We ran r2SCAN+rVV10 on PbCdTe2 in P212121 and found that its magnetic moment per atom is 0.0 μ_B/atom.
When ThMn2Al2 in No. 139 is calculated with DFT-r2SCAN, the atomic volume is 20 Å3/atom.
We ran DFT-PBEsol on ScBeCF in R-3m and found that its atomic volume is 11 Å3/atom.
We ran r2SCAN+rVV10 on TaNS in Pmmn and found that its ΔHf is -1.2 eV/atom.
We ran HSE06+D3 on WICl2 in No. 38 and found that its atomic volume is 28 Å3/atom.
When BaAuBO3 in No. 12 is calculated with DFT-r2SCAN, the magnetic moment per atom is 0.0 μ_B/atom.
When RbBe3H7 in No. 1 is calculated with r2SCAN+rVV10, the theoretical density is 1.73 g/cm3 and the E_coh is 2.79 eV/atom.
When Gd2Co3Ru3B4 in P6/mmm is calculated with DFT-r2SCAN, the atomic volume is 12 Å3/atom.
When elpasolite Cs2NaBiF6 is calculated with PBE0, the calculated Eg is 7.2 eV.
We ran DFT-r2SCAN on tavorite-type lithium nickel fluorosulfate and found that its gravimetric energy density as a cathode for Li-ion batteries is 753 Wh/kg.
When ordered SrSe0.5S0.5 in No. 166 is calculated with r2SCANh, the calculated direct band gap is 3.83 eV and the theoretical density is 4.08 g/cm3.
When Pa2Mo3Al in No. 194 is calculated with DFT-PBE, the atomic volume is 19 Å3/atom.